DFT results

DD-r2SCAN run on monoclinic hafnium dioxide (space group P2_1/c), Cu incorporated on the Hf sublattice (CuHf), M_tot = 1 μ_B at q = 0, M_tot = 2 μ_B at q = -1, metastable state at q = 0 (remark: the same atoms are lower as another defect; may be a broken-symmetry spin state; the spin is unsure; the host also self-traps holes; such values missed their lab check) finished: vertical valence-band-to-defect transition energy, initial charge 0 = 2.40 eV